Computed values

Calculations on HCOOH adsorbed on Ru(10-15) precovered with 0.6 cymene per nm² (1.69 nm² cell, cymene: p-cymene) with rev-vdW-DF2 (remark: an adsorbed state may be short-lived; the search may have missed a lower arrangement of the layer) yield a minimum bond length from adsorbed-species oxygen to surface ruthenium of 2.03 Å, a minimum bond length from adsorbed-species carbon to surface ruthenium of 2.14 Å, a maximum O-C bond length within the adsorbate of 1.45 Å, an intra-adsorbate C–H bond length of 1.10 Å and an intra-adsorbate O–H bond length of 0.98 Å.